First-principles data

According to LDA+U, a Si substitutional on P in alpha-CuP<sub>2</sub>O<sub>4</sub>H<sub>4</sub> (x_Si = 12.5%) has a total magnetization of the cell of 3 μB and a largest atomic spin magnetic moment of 0.665 μB.
According to PBEsol, Rb substituting for Cs in Cs2NiP2S6 in P21/c (1 in 8) has a total magnetization of the cell of 8 μB and a largest atomic spin magnetic moment of 1.231 μB.
According to BEEF-vdW, an As substitutional on Se (site 4 of 4) in aluminium monoselenide in P6<sub>3</sub>mc, no. 186 (substituted fraction x = 1/24) has a total magnetization of the cell of 0.975 μB and a largest atomic spin magnetic moment of 0.176 μB.
At the DD-RSH-CAM level, a Cd substitutional on Ga in rocksalt gallium mononitride (substituted fraction x = 1/27) (remark: doubtful) shows a total magnetization of the cell of 0.250 μB and a largest atomic spin magnetic moment of 0.027 μB.
According to PBEsol, an As substitutional on Mg in ilmenite-type magnesium metasilicate (substituted fraction x = 1/8) has a total magnetization of the cell of 1 μB and a largest atomic spin magnetic moment of 0.314 μB.
According to r2SCAN+D3(BJ), a Sr substitutional on In in β-indium(II) selenide in P6<sub>3</sub>/mmc, no. 194 (substituted fraction x = 1/16) has a total magnetization of the cell of 0.995 μB and a largest atomic spin magnetic moment of 0.187 μB.
According to r²SCAN, a neutral F monovacancy in Rb<sub>2</sub>CaZnF<sub>6</sub> in Fm-3m, no. 225 (cell size N<sub>atoms</sub> = 40) has a total magnetization of the cell of 1 μB and a largest atomic spin magnetic moment of 0.113 μB.
According to PBEsol, a Zn substitutional on Ag (3-fold site) in Ag<sub>4</sub>TeO<sub>4</sub>S in P2<sub>1</sub>3, no. 198 (substituted fraction x = 1/16) (remark: doubtful) has a total magnetization of the cell of 0.461 μB and a largest atomic spin magnetic moment of 0.029 μB.
At the TASK level, an Ag substitutional on Mg in double perovskite MgLa<sub>2</sub>GeO<sub>6</sub> (substituted fraction x = 1/4) shows a total magnetization of the cell of 0.998 μB and a largest atomic spin magnetic moment of 0.446 μB.
According to optB88-vdW, an Au substitutional on Al in Mn<sub>2</sub>CoAl in F-43m, no. 216 (substituted fraction x = 1/8) (remark: doubtful: the moment doesn't fit the electron count, so bands are partly filled on this k-mesh) has a total magnetization of the cell of 53.81 μB and a largest atomic spin magnetic moment of 2.931 μB.
According to optB86b-vdW, neutral antisite Co on the Ta sublattice in Ti<sub>2</sub>Ta<sub>2</sub>Co in I4/mmm, no. 139 (cell size N<sub>atoms</sub> = 25) (remark: doubtful) has a total magnetization of the cell of 0.955 μB.
According to r2SCAN+rVV10, a P substitutional on O in LiH<sub>2</sub>OCl in Pmma, no. 51 (substituted fraction x = 1/8) has a total magnetization of the cell of 1 μB and a largest atomic spin magnetic moment of 0.124 μB.
According to r2SCAN+rVV10, Bi substituting for Sn (4-fold site) in Sn2GeSi3N8 in R3m (1 in 4) has a total magnetization of the cell of 0.952 μB and a largest atomic spin magnetic moment of 0.300 μB.
At the r²SCAN level, an Y substitutional on Ca (8-fold site) in Ca<sub>4</sub>IrO<sub>6</sub> in R-3c, no. 167 (substituted fraction x = 1/16) shows a total magnetization of the cell of 3 μB and a largest atomic spin magnetic moment of 0.452 μB.
According to r2SCAN+rVV10, a Fe substitutional on Mn in Mn<sub>2</sub>SCl<sub>2</sub> in C2/m, no. 12 (substituted fraction x = 1/12) has a total magnetization of the cell of 1 μB and a largest atomic spin magnetic moment of 4.462 μB.
According to PBEsol, a Cd substitutional on Al in Cs<sub>2</sub>LiAlCl<sub>6</sub> in Fm-3m, no. 225 (substituted fraction x = 1/4) (remark: doubtful: the moment doesn't fit the electron count, so bands are partly filled on this k-mesh) has a total magnetization of the cell of 0.786 μB and a largest atomic spin magnetic moment of 0.022 μB.
At the HSE06+D3(BJ) level, a Sb substitutional on Se (next to 1 In) in YInSe<sub>3</sub> in P3m1, no. 156 (substituted fraction x = 1/27) shows a total magnetization of the cell of 1 μB and a largest atomic spin magnetic moment of 0.452 μB.
According to LDA, a Cd substitutional on Ga in ordered Ga<sub>0.4</sub>Al<sub>0.6</sub>N in Imm2, no. 44 (substituted fraction x = 1/10) (remark: doubtful: the moment doesn't fit the electron count, so bands are partly filled on this k-mesh) has a total magnetization of the cell of 0.873 μB and a largest atomic spin magnetic moment of 0.263 μB.
At the r2SCAN+rVV10 level, a Cu substitutional on Cr in CrPt<sub>6</sub>In in P4/mmm, no. 123 (substituted fraction x = 1/4) (remark: doubtful) shows a total magnetization of the cell of 8.211 μB.
According to PBEsol, a Ga substitutional on Mn (7-fold site) in manganese monoselenide in Pmm2, no. 25 (substituted fraction x = 1/12) has a total magnetization of the cell of 4 μB and a largest atomic spin magnetic moment of 3.735 μB.
At the PBEsol+SOC level, a neutral Al-on-Sb antisite in Al5P4Sb in I-4 (40-atom cell) shows a total magnetization of the cell of 2 μB, a largest atomic spin magnetic moment of 0.156 μB and a largest magnitude of the atomic orbital moment μ<sub>L</sub> of 0.001 μB.
At the PBEsol level, a neutral Zr monovacancy in CrTi<sub>2</sub>ZrN<sub>4</sub> in I4/mmm, no. 139 (cell size N<sub>atoms</sub> = 32) (remark: doubtful) shows a total magnetization of the cell of 9.419 μB.
According to LDA, a neutral Cd monovacancy in cadmium monoxide in Pm-3n, no. 223 (cell size N<sub>atoms</sub> = 24) has a total magnetization of the cell of 1.999 μB and a largest atomic spin magnetic moment of 0.180 μB.
At the r²SCAN level, a Sc substitutional on Ba in CaC2-type barium dioxide (x_Sc = 5%) shows a total magnetization of the cell of 1 μB and a largest atomic spin magnetic moment of 0.673 μB.